Simulation summary

- diamond cubic elemental silicon, S–Bi defect pair (SSi–BiSi), C3v-symmetric defect, net charge +1: RPBE at r2SCAN's lattice mean bond length d_S–Si from the defect S to its 3 nearest Si atoms (64-atom host supercell, 1×1×1 k-mesh) 2.313 Å